We ran WC on Sr2HfSnO6 (I4/m) (-3% biaxial strain in the (001) plane) and found that its theoretical minimum vertical band gap is 4.611 eV.

We ran HSEsol on Zr$_{3}$SiO$_{8}$ (No. 123) and found that its theoretical minimum vertical band gap is 1.996 eV.